* a-InGaZnO₄ at a low density of 4.75 g/cm³, O atom (bonded to 1 In, 1 Ga and 1 Zn; 3.80 Å from the defect) at an O vacancy holding two H (charge +2; as one H on metal and a hydroxyl; the missing O was bonded to 1 In and 3 Zn; nearest metals Zn at 1.9 Å, In at 1.9 Å, Zn at 2.0 Å, Zn at 3.1 Å and Zn at 3.2 Å): HSE06 on r²SCAN geometries (remark: such values missed their lab check; a learned potential made the glass) ¹⁷O quadrupolar coupling constant C_Q 4.37 MHz
* amorphous indium gallium oxide with an atomic In:Ga ratio of 3:1, O atom (bonded to 3 In and 1 Ga at 1.98 to 2.26 Å), defect-free, quenched sample 4: DFT-r2SCAN (remark: such values missed their lab check; a learned potential made the glass) ¹⁷O quadrupolar coupling constant C_Q 2.14 MHz, quadrupolar asymmetry parameter ηQ 0.59
* amorphous Ga2O3, O atom (bonded to 3 Ga; 2.89 Å from the defect) at an O vacancy (charge 0; the missing O was bonded to 3 Ga; nearest metals Ga at 1.7 Å, Ga at 1.9 Å, Ga at 3.1 Å, Ga at 3.2 Å and Ga at 3.7 Å): HSE06 on r²SCAN geometries (remark: such values missed their lab check; a learned potential made the glass; includes a lasting rearrangement of the glass) ¹⁷O quadrupolar coupling constant C_Q 5.61 MHz
* amorphous indium zinc oxide with an atomic In:Zn ratio of 1:1, O atom (bonded to 4 In; 3.38 Å from the defect) at an O vacancy holding two H (charge +2; as one H on metal and a hydroxyl; the missing O was bonded to 3 In and 1 Zn; nearest metals Zn at 1.9 Å, In at 2.2 Å, In at 2.2 Å, In at 2.7 Å and Zn at 3.3 Å): LAK on r²SCAN geometries (remark: such values missed their lab check; a learned potential made the glass; the structure isn't a minimum in HSE06) ¹⁷O quadrupolar coupling constant C_Q -0.70 MHz
* amorphous indium gallium oxide with an atomic In:Ga ratio of 2:1, O atom (bonded to 3 In and 1 Ga; 3.55 Å from the defect) at interstitial H (charge +1; as a hydroxyl; nearest metals Ga at 2.4 Å, In at 2.7 Å, Ga at 2.8 Å, Ga at 3.0 Å and In at 3.2 Å): LAK on r²SCAN geometries (remark: such values missed their lab check; a learned potential made the glass) ¹⁷O quadrupolar coupling constant C_Q -3.12 MHz
* In-Ga-Zn oxide (amorphous, 10:1:1 metal atomic ratio), O atom (bonded to 3 In; to 3 In and 1 Zn without the defect; 3.31 Å from the defect) at interstitial H (charge -1; as H on metal; nearest metals In at 1.8 Å, In at 2.0 Å, Ga at 3.2 Å, In at 3.3 Å and Zn at 3.5 Å): LAK on r²SCAN geometries (remark: such values missed their lab check; a learned potential made the glass; usually not the lowest form at this charge) ¹⁷O quadrupolar coupling constant C_Q 1.98 MHz
* amorphous gallium zinc oxide with an atomic Ga:Zn ratio of 1:5, O atom (bonded to 4 Zn; 3.39 Å from the defect) at interstitial H (charge +1; as a hydroxyl; nearest metals Zn at 2.4 Å, Zn at 2.6 Å, Zn at 2.6 Å, Zn at 2.6 Å and Zn at 2.7 Å): DFT-r2SCAN (remark: such values missed their lab check; a learned potential made the glass) ¹⁷O quadrupolar coupling constant C_Q 3.78 MHz, quadrupolar asymmetry parameter ηQ 0.38
* amorphous indium gallium oxide with an atomic In:Ga ratio of 1:1, O atom (bonded to 3 In and 1 Ga; 2.90 Å from the defect) at interstitial H (charge -1; as H on metal; nearest metals In at 1.8 Å, Ga at 2.7 Å, In at 2.8 Å, Ga at 2.9 Å and Ga at 3.1 Å): HSE06 on r²SCAN geometries (remark: such values missed their lab check; a learned potential made the glass; usually not the lowest form at this charge) ¹⁷O quadrupolar coupling constant C_Q -2.43 MHz